Task: estimate the r²SCAN+U result for a native O interstitial (O_i) in ordered Ba0.25Sr2.75Fe2O6 in P4mm.
Answer: volume that one added O atom takes up 0.1 Å³, change of the cell's net moment with one O atom added 0.99 μB and size of the change of volume on adding one O atom 0.1 Å³

Task: estimate the r²SCAN+U result for a neutral O vacancy defect (Vac_O) in Ba1 Ni1 O3 in R-3m (O-rich).
Answer: defect formation energy 0.08 eV

Task: estimate the r2SCAN result for the (10-14) surface of TaNb2Re3 in P-3m1.
Answer: work function 4.04 eV

Q: What does r2SCAN give for Ba2 Cu1 In1 O3 Te1(2 0 3) in P4/nmm?
A: The surface energy is 0.63 J/m².

Task: estimate the r2SCAN result for Pt1 Ta2 W1 in P4/nmm.
Answer: net moment 0.00 μB per atom

Q: What does HSE06 give for orthorhombic PdSe2?
A: The theoretical band gap is 0.56 eV.
When it is measured, the band gap is 0.4 eV (distorted pyrite-type orthorhombic).

Q: What does r2SCAN give for Al1 C1 Mo2 in P-6m2?
A: The energy of formation is -0.08 eV per atom.

Task: estimate the r2SCAN result for rhombohedral Al4C3 in R-3m.
Answer: density 2.98 g/cm³, energy above competing phases -220 meV/atom and cohesive energy 5.54 eV/atom
As measured, Al4C3 (R-3m) has a density of 2.99 g/cm³ (hexagonal).

Task: estimate the r²SCAN+rVV10 result for C3 F2 K1 Sc2 Zr2 in R-3m.
Answer: bulk modulus 121 GPa

Task: estimate the LDA result for C4 Ca1 Hf7 N4 in R3m.
Answer: shear modulus 195 GPa and Young's modulus 465 GPa

Task: estimate the r2SCAN result for the (112) surface of V5B6 in Pmma.
Answer: surface energy 3.28 J/m²

Task: estimate the HSE06 result for F8 S1 in P-1.
Answer: theoretical band gap 6.95 eV

Q: What does r2SCAN give for Al3 Mg2 Ru4 in I4/mmm?
A: The shear modulus is 79 GPa and the Young's modulus is 195 GPa.

Task: estimate the r2SCAN result for Pd8CuAg5Hg2 in P4/mmm.
Answer: Young's modulus 104 GPa

Task: estimate the r2SCAN result for As1 O8 P1 Y2 in I-4m2.
Answer: density 4.54 g/cm³, energy above competing phases 6 meV/atom and cohesive energy 6.06 eV/atom

Task: estimate the r2SCAN result for Be1 Se2 Zn1 in P3m1.
Answer: shear modulus 39 GPa and Young's modulus 98 GPa